DFT results

When Ba₃La₂Y₂O₉ (space group No. 146) is calculated with PBEsol, the incompressibility is 101 GPa. When NbVRu₂ (space group No. 123) is calculated with MACE-MPA-0 (machine-learned potential), the incompressibility is 222 GPa. When LaAgIn₃ (space group No. 107) is calculated with PBEsol, the incompressibility is 68 GPa. We ran PBEsol on ScAlTa₂O₈ (space group No. 65) and found that its incompressibility is 211 GPa. When Hf₂V₂CN₂ (space group No. 44) is calculated with PBEsol, the incompressibility is 237 GPa. We ran HSEsol on BaSbAs (space group No. 38) and found that its incompressibility is 40 GPa. We ran PBEsol on Ti₂Au (space group No. 139) and found that its incompressibility is 150 GPa. When ordered NbS₁.₂₅Se₀.₇₅ (space group No. 156) is calculated with r2SCAN+D3(BJ), the incompressibility is 51 GPa. When Ag₂HgSiSe₂Te₂ (space group No. 42) is calculated with PET-OMAD-S (machine-learned potential), the incompressibility is 48 GPa. When Al₃PAsSb (space group No. 156) is calculated with PET-MAD-S 1.6 (machine-learned potential), the incompressibility is 64 GPa. We ran EAM (force field) on MoCu₅ (space group No. 65) (remark: doubtful: it relaxed to a cell whose proportions differ from the given one's by over 8%) and found that its incompressibility is 133 GPa. When KSbSe₂ (space group No. 166) is calculated with PET-OMat-S+D3(BJ) (machine-learned potential), the incompressibility is 38 GPa. When ZrTa₂VSi₂ (space group No. 8) is calculated with PBEsol, the incompressibility is 189 GPa. We ran PBEsol on Ti₂GaN (space group No. 166) and found that its incompressibility is 167 GPa. In the lab, Ti2GaN (hexagonal) shows a bulk modulus of 189 GPa (from compression to about 50 GPa). When Mg₄S₂SeTe (space group No. 38) is calculated with PET-OMat-S+D3(BJ) (machine-learned potential), the incompressibility is 50 GPa. When Cu₂ZnAl₂Se₅ (space group No. 8) is calculated with MACE-MPA-0 (machine-learned potential), the incompressibility is 62 GPa. When Ca₂SiSe₂S₂ (space group No. 9) is calculated with PET-OMat-S (machine-learned potential), the incompressibility is 33 GPa. We ran PBEsol on NaLiAl₂O₄ (space group No. 166) (1 + 1 superlattice) and found that its incompressibility is 145 GPa. When Ge₄TeSeS₄ (space group No. 1) is calculated with HSE06 (remark: doubtful: it relaxed to a cell whose proportions differ from the given one's by over 8%), the incompressibility is 8 GPa. When CuSbSn (space group No. 216) is calculated with PET-OMAD-S (machine-learned potential), the incompressibility is 72 GPa. When Mg₃Ni₅PdSb₃ (space group No. 44) is calculated with PBEsol, the incompressibility is 121 GPa. When AgCuAl₂ (space group No. 25) is calculated with PBEsol, the incompressibility is 116 GPa. When Tl₂PdClBr₃ (space group No. 38) is calculated with MACE-MPA-0 (machine-learned potential), the incompressibility is 11 GPa. We ran PBEsol on Al3As2Sb (space group P3m1) and found that its incompressibility is 64 GPa. When Co₄As₃PSeS₃ (space group No. 146) is calculated with PBE0-1/3, the incompressibility is 141 GPa. When MgLa2Ga3 (space group P4/mmm) is calculated with r2SCAN, the incompressibility is 56 GPa. When Mo5Al (space group Cmmm) is calculated with EAM (force field), the incompressibility is 198 GPa. We ran PBEsol on Ti4GePN2 (space group P-6m2) and found that its incompressibility is 193 GPa. We ran HSE06 on TaNbP2O10 (space group Amm2) and found that its incompressibility is 133 GPa. When Sc₂Ge (space group No. 129) is calculated with PBEsol, the incompressibility is 83 GPa. We ran PBEsol on GaAlNP (space group P3m1) and found that its incompressibility is 115 GPa. We ran HSE06 on HfCuGeSi (space group P4/nmm) and found that its incompressibility is 134 GPa.